{"formula": "the reaction H2O* + I* → HI* + OH* on Al/Cu-terminated η2-CuAl(001) (axes b < c < a)", "xc": "rev-vdW-DF2", "O-H distance in the transition state (breaking bond) [Å]": 2.57, "H-I distance in the transition state (forming bond) [Å]": 1.66, "magnitude of the transition state's imaginary frequency (rigid slab) [cm-1]": 315, "net Bader charge on the adsorbate in the transition state [e]": -0.91, "zero-point correction to the forward barrier [eV]": -0.18}
{"formula": "dissociation of adsorbed HCOOH into HCOO* and H* on Ru(0001) bearing 1.3 2,3-dimethyl-1,3-butadiene per nm²", "case": "1.59 nm² cell, dmbd: 2,3-dimethylbutadiene", "xc": "rev-vdW-DF2", "O-H distance in the transition state (breaking bond) [Å]": 1.38, "magnitude of the transition state's imaginary frequency (rigid slab) [cm-1]": 989, "net Bader charge on the adsorbate in the transition state [e]": -0.44, "zero-point correction to the forward barrier [eV]": -0.18}
{"formula": "decomposition of surface-bound CH3CH(CH3)OH to surface-bound CH3CH(CH3)O and H on Mo(110) with 5.3 coadsorbed I atoms per nm²", "case": "1.12 nm² cell", "xc": "rev-vdW-DF2", "O-H distance in the transition state (breaking bond) [Å]": 1.31, "magnitude of the transition state's imaginary frequency (rigid slab) [cm-1]": 1346, "net Bader charge on the adsorbate in the transition state [e]": -0.47, "zero-point correction to the forward barrier [eV]": -0.18}
{"formula": "CH3OH* dissociation to CH3O* + H* on PF3/Ir(111) with 2.9 PF3 species/nm²", "case": "1.03 nm² cell", "xc": "rev-vdW-DF2", "O-H distance in the transition state (breaking bond) [Å]": 1.45, "magnitude of the transition state's imaginary frequency (rigid slab) [cm-1]": 948, "net Bader charge on the adsorbate in the transition state [e]": -0.18, "zero-point correction to the forward barrier [eV]": -0.20}